Calculated properties

Compound & Space group & Case & Method & Remark & Formation energy from the elements [eV per atom] \\
\hline
Sr2HfTiO6 & I4/m & - & r2SCAN+rVV10 & doubtful: it includes the strain energy of another functional's geometry & -3.67 \\
MnCaSb2 & #139 & - & DFT (LDA) & not the ground state; doubtful: it includes the strain energy of another functional's geometry & -0.31 \\
CuRhAs & P-62m & - & DFT-PBEsol & - & -0.19 \\
CrAgSe2 & #160 & spins ferromagnetic & WC & doubtful: it includes the strain energy of another functional's geometry & -0.32 \\
CoPtGeSi & #6 & - & SevenNet-l3i5 (machine-learned potential) & - & -0.49 \\
Al2InScAs4 & #139 & - & SevenNet-0 (machine-learned potential) & - & -0.44 \\
CoMn3DyB & #191 & - & DFT-PBE & - & -0.13 \\
Mo4W2NbHf & #123 & - & AM05 & doubtful: it includes the strain energy of another functional's geometry & -0.08 \\